Simulation summary

DFT-r2SCAN gives w-ZnO:Cd with Cd at 8.33% of cation sites ((0001) film at -2% biaxial strain, one quasi-random Zn44Cd4O48 cell, single domain) (remark: the same calculation in r2SCAN+rVV10 missed its lab check) an effective thin-film piezoelectric coefficient d33,f (substrate-clamped, along the surface normal) of 4.29 pm/V. DFT (LDA) predicts that polar orthorhombic (Pca21) ZrO2 with Ge on 6.25% of the cation sites and Ce on 6.25% of the cation sites (stress-free, one quasi-random Zr28Ge2Ce2O64 cell, single domain, axis 1 the long one and 3 along the polarization as counted from fluorite) (remark: not checked against measurements) has a clamped-film piezoelectric coefficient d33,f along c of -8.56 pm/V. DFT (LDA) gives polar orthorhombic (Pca21) Hf0.5Zr0.5O2 with Mg on 6.25% of the cation sites and compensating vacancies on 3.12% of the O sites ((111) film at -2% biaxial strain, one quasi-random Hf15Zr15Mg2O62 cell, single domain, axis 1 the long one and 3 along the polarization as counted from fluorite) (remark: not checked against measurements) an effective thin-film piezoelectric coefficient d33,f (substrate-clamped, along the surface normal) of -2.94 pm/V. r2SCAN+rVV10 gives polar Pca2₁ Hf0.5Zr0.5O2 with anion-site N at 3.12% and charge-compensating O vacancies at 1.56% of the O sites ((111) film at -2% biaxial strain, one quasi-random Hf16Zr16O61N2 cell, single domain, axis 1 the long one and 3 along the polarization as counted from fluorite) (remark: not checked against measurements) an effective thin-film piezoelectric coefficient d33,f (substrate-clamped, along the surface normal) of -2.61 pm/V.